tetragonal La₂O₂Te (I4/mmm), temperature: 300, bands: hse06, carriers: holes, doping: 19; AMSET (r2SCAN's bands fitted to HSE06's, with spin-orbit coupling); Seebeck coefficient with 10¹⁹ holes per cm³ at 300 K by AMSET 241 μV/K; peak power factor with holes at 300 K by AMSET 10.2 μW/(cm K²); peak figure of merit with holes at 300 K for an assumed lattice 0.17
hexagonal YHPo (P6̄m2), temperature: 300, bands: hse06, carriers: holes, doping: 19; AMSET (r2SCAN's bands fitted to HSE06's, with spin-orbit coupling); Seebeck coefficient with 10¹⁹ holes per cm³ at 300 K by AMSET 222 μV/K
hexagonal magnesium mercury oxide MgHgO₂ (P6₃/mmc), temperature: 300, bands: hse06, carriers: holes, doping: 19; AMSET (r2SCAN's bands fitted to HSE06's, with spin-orbit coupling); Seebeck coefficient with 10¹⁹ holes per cm³ at 300 K by AMSET 394 μV/K
orthorhombic barium zinc sulfide Ba₂ZnS₃ (Pnma), temperature: 300, bands: hse06, carriers: holes, doping: 19; AMSET (r2SCAN's bands fitted to HSE06's, with spin-orbit coupling); Seebeck coefficient with 10¹⁹ holes per cm³ at 300 K by AMSET 309 μV/K
CsCu3O2 (P-3m1), temperature: 300, bands: hse06, carriers: holes, doping: 19; AMSET (r2SCAN's bands fitted to HSE06's, with spin-orbit coupling); Seebeck coefficient with 10¹⁹ holes per cm³ at 300 K by AMSET 365 μV/K; peak power factor with holes at 300 K by AMSET 13.2 μW/(cm K²); peak figure of merit with holes at 300 K for an assumed lattice 0.21
trigonal Sm₂O₂S (P3̄m1), temperature: 300, carriers: holes, doping: 19; AMSET in r2SCAN; Seebeck coefficient with 10¹⁹ holes per cm³ at 300 K by AMSET 378 μV/K
Bi2Al4O9 (Pbam), temperature: 300, bands: hse06, carriers: holes, doping: 19; AMSET (r2SCAN's bands fitted to HSE06's, with spin-orbit coupling); Seebeck coefficient with 10¹⁹ holes per cm³ at 300 K by AMSET 367 μV/K; peak power factor with holes at 300 K by AMSET 8.3 μW/(cm K²); peak figure of merit with holes at 300 K for an assumed lattice 0.19
rhombohedral rubidium actinium oxide RbAcO₂ (R3̄m), temperature: 300, carriers: holes, doping: 19; AMSET in r2SCAN with spin-orbit coupling; Seebeck coefficient with 10¹⁹ holes per cm³ at 300 K by AMSET 380 μV/K
tetragonal Al₂GeI₂ (I4̄m2), temperature: 300, bands: hse06, carriers: holes, doping: 19; AMSET (r2SCAN's bands fitted to HSE06's, with spin-orbit coupling); Seebeck coefficient with 10¹⁹ holes per cm³ at 300 K by AMSET 492 μV/K; peak power factor with holes at 300 K by AMSET 86.5 μW/(cm K²); peak figure of merit with holes at 300 K for an assumed lattice 1.28
rhombohedral lithium bismuth sulfide LiBiS₂ (R3̄m), temperature: 300, bands: hse06, carriers: holes, doping: 19; AMSET without the carriers' screening of phonons (r2SCAN's bands fitted to HSE06's, with spin-orbit coupling); Seebeck coefficient with 10¹⁹ holes per cm³ at 300 K by AMSET 273 μV/K; peak power factor with holes at 300 K by AMSET 2.8 μW/(cm K²); peak figure of merit with holes at 300 K for an assumed lattice 0.07
tetragonal InGeSbO₆ (P4₂nm), temperature: 300, bands: hse06, carriers: holes, doping: 19; AMSET (r2SCAN's bands fitted to HSE06's, with spin-orbit coupling); Seebeck coefficient with 10¹⁹ holes per cm³ at 300 K by AMSET 307 μV/K; peak power factor with holes at 300 K by AMSET 5.1 μW/(cm K²); peak figure of merit with holes at 300 K for an assumed lattice 0.13
monoclinic KSbS₂ (C2/c), temperature: 300, bands: hse06, carriers: holes, doping: 19; AMSET (r2SCAN's bands fitted to HSE06's, with spin-orbit coupling); Seebeck coefficient with 10¹⁹ holes per cm³ at 300 K by AMSET 280 μV/K; peak power factor with holes at 300 K by AMSET 3.9 μW/(cm K²); peak figure of merit with holes at 300 K for an assumed lattice 0.10
trigonal yttrium silver telluride YAgTe₂ (P3̄m1), temperature: 300, carriers: holes, doping: 19; AMSET in r2SCAN with spin-orbit coupling; Seebeck coefficient with 10¹⁹ holes per cm³ at 300 K by AMSET 147 μV/K
tetragonal ZnMgGeSe₄ (I4̄), temperature: 300, carriers: holes, doping: 19; AMSET in r2SCAN with spin-orbit coupling; Seebeck coefficient with 10¹⁹ holes per cm³ at 300 K by AMSET 371 μV/K
trigonal cesium lithium bismuth bromide Cs₂LiBiBr₆ (P3̄m1), temperature: 300, bands: hse06, carriers: holes, doping: 19; AMSET (r2SCAN's bands fitted to HSE06's, with spin-orbit coupling); Seebeck coefficient with 10¹⁹ holes per cm³ at 300 K by AMSET 426 μV/K; peak power factor with holes at 300 K by AMSET 6.6 μW/(cm K²); peak figure of merit with holes at 300 K for an assumed lattice 0.16
trigonal lutetium silver selenide LuAgSe₂ (P3̄m1), temperature: 300, carriers: holes, doping: 19; AMSET in r2SCAN with spin-orbit coupling; Seebeck coefficient with 10¹⁹ holes per cm³ at 300 K by AMSET 169 μV/K